First-principles data

Task: estimate the r2SCAN+D3(BJ) result for Au2K2SeS3 in Amm2 (remark: doubtful: it includes the strain energy of another functional's geometry).
Answer: energy of mixing ΔE_mix (reference states: KAuSe2 and KAuS2, both in space group P4/mbm) 3.875 meV/atom

Task: estimate the hybrid DFT (HSE06) result for Au2K2Se3S in Amm2 (remark: doubtful: it includes the strain energy of another functional's geometry).
Answer: energy of mixing ΔE_mix (reference states: KAuSe2 and KAuS2, both in space group P4/mbm) 4.382 meV/atom